Computed values

lithium cyanamide [R-3m]
functional: r2SCAN0
calculated Eg: 6.26 eV

In4Al2PN5 [P3m1]
functional: r2SCAN
V/N: 15.2 Å3/atom

NaLiRaSnSe4 [I-4]
functional: r2SCAN
orientationally averaged effective hole mass (harmonic average): 1.171 m0
highest zone-center phonon frequency of the computed cell: 313.7 cm⁻¹
enthalpy of mixing ΔH_mix from the I-42m end members Li2RaSnSe4 and Na2RaSnSe4: -8.614 meV/atom

gadolinium tantalate [P2/c], ε_biax = +2% in the (001) plane
functional: PET-OMat-S (machine-learned potential)
remark: without LO-TO splitting
highest Γ-point phonon frequency: 763 cm⁻¹

WSn2 [I4/mcm]
functional: OFR2
density of states within about 0.2 eV of the Fermi energy: 0.451 states/eV per atom

Ti3ZnN [P6_3/mmc]
functional: PET-OMat-S (machine-learned potential)
bulk modulus K: 129 GPa

Mg5GaSn [P4/mmm]
functional: PET-OMAD-S (machine-learned potential)
bulk modulus K: 41 GPa

Pd2InMg [Fm-3m]
functional: rev-vdW-DF2
E_f: -0.63 eV atom⁻¹

Ba2SrAg [P4mm]
functional: PBEsol
E_f: -0.11 eV atom⁻¹

SrTe3 [P4/mbm]
functional: PBEsol
remark: doubtful: two programs disagree under PBEsol
static dielectric constant: 55.1

Zn2Cd4SeTe5 [P3m1], +3% biaxial strain in the (0001) plane
functional: PBEsol
V/N: 32.1 Å3/atom

SnSi3 [P-3m1]
functional: PBEsol
calculated Eg: 0.00 eV

BaPdLiIn [R3m]
functional: r2SCAN
density of states within about 0.2 eV of the Fermi energy: 0.809 states/eV per atom
⟨vF⟩: 3.723 10⁵ m/s

Ga5AlPAs5 [P3m1]
functional: r2SCAN
V/N: 22.3 Å3/atom

HgSnBiP [I2_12_12_1], cell parameters taken from HgSnBiAs
functional: r2SCAN
remark: doubtful: the average over energy may be far from the value at the Fermi level itself, and can even change the other way
density of states within about 0.2 eV of the Fermi energy: 0.137 states/eV per atom

La6In2NO [Fm-3m]
functional: r2SCAN-L
remark: doubtful
density of states within about 0.2 eV of the Fermi energy: 0.505 states/eV per atom

HZO [Pc]
functional: PET-OMat-S (machine-learned potential)
lowest q = 0 optical phonon frequency ν_opt (minus sign if imaginary): 101.6 cm⁻¹

Cd3Be2S4Se [R3m]
functional: PBEsol
calculated lowest direct band-gap energy E_dir: 0.760 eV

K6OPo2 [P-3m1]
functional: HSE06
calculated Eg: 2.05 eV

InAlSb2 [P2/m]
functional: PBEsol
density of states within about 0.2 eV of the Fermi energy: 0.504 states/eV per atom
⟨vF⟩: 8.216 10⁵ m/s
Voigt–Reuss–Hill shear modulus: 12.68 GPa
Young's modulus E in the Hill approximation: 35.38 GPa
Poisson's ratio (Hill): 0.396
longitudinal sound velocity vl (polycrystalline): 3.444 km s⁻¹

cesium hexafluoroosmate(V) [R-3m], +1.2% shear deformation between [1-100] and [11-20]
functional: HSE06
calculated Eg: 3.70 eV

Cs2NaInCl4 [P2/m]
functional: SevenNet-l3i5 (machine-learned potential)
bulk modulus K: 16 GPa

BeAg2SnS4 [I-4]
functional: PET-OMat-S (machine-learned potential)
lowest q = 0 optical phonon frequency ν_opt (minus sign if imaginary): 37.74 cm⁻¹

Sc2SbBi [P63/mmc], +0.5% biaxial strain in the (0001) plane
functional: rSCAN
density of states within about 0.2 eV of the Fermi energy: 0.189 states/eV per atom

In3Al2P4Sb [Imm2], uniaxial strain ε = +1.6% along [100]
functional: r2SCAN
remark: without LO-TO splitting
highest Γ-point phonon frequency: 404 cm⁻¹

TaNbCN [Pmm2], on the lattice of TaWCN
functional: r2SCAN-L
density of states within about 0.2 eV of the Fermi energy: 0.523 states/eV per atom
⟨vF⟩: 3.796 10⁵ m/s

GeSiC2 [P-6m2]
functional: r2SCAN+D3(BJ)
V/N: 15.0 Å3/atom

Zn5Se4Te [Imm2]
functional: PBEsol
CBM effective mass: 0.09 m0

FeGa2Te4 [P-42m]
functional: r2SCAN
remark: not the ground state
lowest q = 0 optical phonon frequency ν_opt (minus sign if imaginary): 56.49 cm⁻¹

AcLuTe3 [Cmcm]
functional: HSE06
calculated Eg: 0.77 eV

HgGa4P4Te [R3m]
functional: r2SCAN+rVV10
remark: doubtful: the gap is so narrow that the bands may be crossed or inverted
calculated lowest direct band-gap energy E_dir: 0.064 eV

In2Ga3AsBi4 [R3m]
functional: MACE-MPA-0 (machine-learned potential)
elastic stiffness constant C44: 11.66 GPa
Poisson's ratio (Hill): 0.350
longitudinal sound velocity vl (polycrystalline): 2.918 km s⁻¹
shear sound speed (polycrystalline): 1.403 km s⁻¹
Debye temperature from elastic wave velocities: 145.6 K